First-principles data

* AgPd<sub>2</sub>Hf (space group #123): LDA (VWN) density of states within about 0.2 eV of the Fermi level 0.327 states/eV per atom, mean Fermi velocity 6.528 10⁵ m/s